DFT results

| Compound | Symmetry | System | Theory | Remark | Surface energy [J/m²] |
|---|---|---|---|---|---|
| BaO6Te2 | Cmcm, no. 63 | (0 2 1)-oriented surface | r²SCAN+rVV10 | may be polar | 1.00 |